Calculated properties

Ca6SnO8 (Fm-3m, no. 225), N atom occupying an O lattice site, site 24e at 0.22 0 0 | r²SCAN with HSE06 band edges | free-to-bound emission linewidth at room temperature (hole capture in charge state -1): 0.61 eV
ScAlCO (P63mc, no. 186), Sc vacancy | r²SCAN with HSE06 band edges (remark: further charges may be stable) | free-to-bound emission linewidth at room temperature (electron capture in charge state +3): 0.48 eV